{"formula": "tetragonal intermetallic V4MoMn5", "sg": "No. 123", "case": "(110) slab, 4.0 Å slab", "xc": "GGA-PBEsol", "surface energy [J/m2]": 3.17}
{"formula": "orthorhombic intermetallic MnFe4Ni", "sg": "No. 38", "case": "(010) slab, 7.1 Å slab", "xc": "HSE06", "remark": "doubtful: it includes the strain energy of another functional's geometry", "surface energy [J/m2]": 1.72}
{"formula": "epsilon-dititanium nitride", "sg": "No. 136", "case": "(001) slab, 4.5 Å slab", "xc": "PET-OMat-S (machine-learned potential)", "surface energy [J/m2]": 2.57}
{"formula": "rhombohedral In2Ga2PSb3", "sg": "No. 166", "case": "(11-20) slab, 9.9 Å slab", "xc": "GGA-PBEsol", "surface energy [J/m2]": 0.59}
{"formula": "monoclinic TiRuO3 (titanium ruthenium oxide)", "sg": "No. 11", "case": "(100) slab, 10.4 Å slab", "xc": "SOGGA", "remark": "doubtful: it includes the strain energy of another functional's geometry", "surface energy [J/m2]": 1.26}
{"formula": "monoclinic NbVC (niobium vanadium carbide)", "sg": "No. 12", "case": "(010) slab, 6.0 Å slab", "xc": "HISS", "remark": "doubtful: it includes the strain energy of another functional's geometry", "surface energy [J/m2]": 3.37}
{"formula": "HgZn3STe3", "sg": "Amm2", "case": "(010) surface, 21.2 Å film", "xc": "r2SCAN+rVV10", "surface energy [J/m2]": 0.47}
{"formula": "monoclinic intermetallic LaZnGa3", "sg": "No. 11", "case": "(001) slab, 11.4 Å slab", "xc": "r²SCAN", "surface energy [J/m2]": 0.85}
{"formula": "tetragonal intermetallic TiNbPdZn", "sg": "No. 99", "case": "(110) slab, 7.9 Å slab", "xc": "HISS+SOC", "remark": "doubtful: it includes the strain energy of another functional's geometry", "surface energy [J/m2]": 1.85}
{"formula": "orthorhombic CaHOF", "sg": "No. 31", "case": "(100) slab, 10.6 Å slab", "xc": "LDA", "surface energy [J/m2]": 0.99}
{"formula": "NbGaF6", "sg": "Fm-3m", "case": "(001) surface, 13.4 Å film", "xc": "PET-MAD-S 1.6 (machine-learned potential)", "surface energy [J/m2]": 0.04}
{"formula": "orthorhombic intermetallic Ag7Cu3", "sg": "No. 38", "case": "(010) slab, 7.9 Å slab", "xc": "r2SCAN+SOC", "remark": "doubtful: it includes the strain energy of another functional's geometry", "surface energy [J/m2]": 1.10}
{"formula": "rhombohedral MgCd3STe3", "sg": "No. 160", "case": "(11-20) slab, 8.9 Å slab", "xc": "HISS", "remark": "doubtful: it includes the strain energy of another functional's geometry", "surface energy [J/m2]": 0.27}
{"formula": "monoclinic ScNi8P2 (scandium nickel phosphide)", "sg": "No. 12", "case": "(001) slab, 20.2 Å slab", "xc": "vdW-DF3-opt1", "remark": "doubtful: it includes the strain energy of another functional's geometry", "surface energy [J/m2]": 2.20}
{"formula": "MnP-type iridium monosilicide", "sg": "No. 62", "case": "(110) slab, 8.4 Å slab", "xc": "SOGGA", "remark": "doubtful: it includes the strain energy of another functional's geometry", "surface energy [J/m2]": 2.49}
{"formula": "tetragonal intermetallic V4Mo5", "sg": "No. 139", "case": "(110) slab, 19.4 Å slab", "xc": "r²SCAN", "surface energy [J/m2]": 2.85}
{"formula": "cubic intermetallic Hf2RuRh", "sg": "No. 225", "case": "(110) slab, 9.1 Å slab", "xc": "r²SCAN", "surface energy [J/m2]": 1.87}
{"formula": "tetragonal intermetallic Ru5Ir4", "sg": "No. 139", "case": "(100) slab, 16.1 Å slab", "xc": "HSE06", "remark": "doubtful: it includes the strain energy of another functional's geometry", "surface energy [J/m2]": 3.38}
{"formula": "Ti3Ru4Zn", "sg": "R-3m", "case": "(11-20) surface, 8.6 Å film", "xc": "PET-MAD-S 1.6 (machine-learned potential)", "surface energy [J/m2]": 2.63}
{"formula": "rhombohedral NaZrS2 (sodium zirconium sulfide)", "sg": "No. 166", "case": "(11-20) slab, 5.4 Å slab", "xc": "r2SCAN+SOC", "surface energy [J/m2]": 0.79}
{"formula": "monoclinic intermetallic Fe4ZnGa", "sg": "No. 12", "case": "(010) slab, 4.0 Å slab", "xc": "HSE06", "remark": "doubtful: it includes the strain energy of another functional's geometry", "surface energy [J/m2]": 1.54}
{"formula": "MoNiB2", "sg": "Pnma", "case": "(001) surface, 13.4 Å film", "xc": "GGA-PBEsol", "surface energy [J/m2]": 2.43}
{"formula": "orthorhombic ZrTaC2 (zirconium tantalum carbide)", "sg": "No. 59", "case": "(010) slab, 6.8 Å slab", "xc": "BLYP", "remark": "doubtful: it includes the strain energy of another functional's geometry", "surface energy [J/m2]": 1.03}
{"formula": "hexagonal intermetallic RhAl3", "sg": "No. 194", "case": "(0001) slab, 15.5 Å slab", "xc": "rev-vdW-DF2", "remark": "doubtful: it includes the strain energy of another functional's geometry", "surface energy [J/m2]": 1.53}
{"formula": "monoclinic Ta2NiGe (tantalum nickel germanide)", "sg": "No. 11", "case": "(001) slab, 13.1 Å slab", "xc": "HSE06", "remark": "doubtful: it includes the strain energy of another functional's geometry", "surface energy [J/m2]": 2.56}
{"formula": "galena (lead sulphide)", "sg": "No. 225", "case": "(110) slab, 8.3 Å slab", "xc": "LDA", "remark": "doubtful: it includes the strain energy of another functional's geometry", "surface energy [J/m2]": 0.44}
{"formula": "hexagonal SrPt2Si (strontium platinum silicide)", "sg": "No. 180", "case": "(11-20) slab, 7.2 Å slab", "xc": "MS0", "remark": "doubtful: it includes the strain energy of another functional's geometry", "surface energy [J/m2]": 1.44}
{"formula": "orthorhombic HfCoGe (hafnium cobalt germanide)", "sg": "No. 62", "case": "(100) slab, 16.0 Å slab", "xc": "HSE06", "remark": "doubtful: it includes the strain energy of another functional's geometry", "surface energy [J/m2]": 2.26}
{"formula": "Sr2TcO4", "sg": "I4/mmm", "case": "(001) surface, 6.4 Å film", "xc": "r2SCAN+rVV10", "remark": "doubtful: it includes the strain energy of another functional's geometry", "surface energy [J/m2]": 0.98}
{"formula": "tetragonal intermetallic Ti8Zn", "sg": "No. 139", "case": "(110) slab, 12.2 Å slab", "xc": "PET-OMat-S (machine-learned potential)", "surface energy [J/m2]": 1.68}
{"formula": "monoclinic In2Al2PSb3", "sg": "No. 8", "case": "(010) slab, 10.9 Å slab", "xc": "HSEsol", "remark": "doubtful: it includes the strain energy of another functional's geometry", "surface energy [J/m2]": 0.60}
{"formula": "Nb3In", "sg": "P4/mmm", "case": "(110) surface, 12.0 Å film", "xc": "HSE12s", "remark": "doubtful: it includes the strain energy of another functional's geometry", "surface energy [J/m2]": 2.05}